First-principles data

Compound & Symmetry & Method & Volume [Å³ per atom] \\
\hline
Tl$_2$Si$_2$O$_7$ & C2/m, #12 & r²SCAN & 12.8 \\
TaNiGe & Pnma, #62 & r²SCAN & 14.0 \\
Pb$_{16}$HgZr$_{15}$O$_{48}$ & R3, #146 & HSE06 & 14.5 \\
HfTaFeCoAs$_2$ & Pmn2$_1$, #31 & r²SCAN & 15.6 \\
Al$_2$SiS$_2$ & R$\bar{3}$m, #166 & r2SCAN+D4 & 21.8 \\
tetragonal Bi$_{17}$IrMg$_{18}$CaNa$_{17}$ & P4mm, No. 99 & r2SCAN+rVV10 & 27.9 \\
UZrC$_2$ & Fd$\bar{3}$m, #227 & r²SCAN & 14.2 \\
MgNiScTaO$_6$ & R3, #146 & r2SCAN+U & 10.9 \\